Computed values

Within r2SCAN+U, PdCrSbO6 (P4_2nm) is found to have a hole eff. mass (ab plane) of 8.6 mₑ. Sn-119 Mossbauer data on sodium radium tin sulfide (Na2RaSnS4) (I-42m) was studied in r2SCAN+rVV10, where its chemical isomer shift of tin relative to SnO2 or CaSnO3 equals 1.25 mm/s, its electric quadrupole splitting at the tin nucleus equals -0.12 mm/s, its principal component of the electric field gradient at the tin site equals 1.40 ×10²¹ V/m² and its EFG asymmetry parameter η at the Sn site equals 0.00.